crystal; space group; method; result
MgCo6Ge6; P6/mmm; DFT-r2SCAN; "quadrupole coupling size (Co) 25.4 MHz; highest NQR line (Co) 5.22 MHz"
Sc4Pd2Cu; R-3m; DFT-r2SCAN; "quadrupole coupling size (Cu) 1.18 MHz; highest NQR line (Cu) 0.590 MHz"